With r²SCAN+rVV10, we obtain for La2Ir2Te (P63/mmc, #194) a magnitude of the Ir quadrupole coupling constant of 303 MHz and a position of the highest-frequency peak in the iridium NQR spectrum of 151 MHz.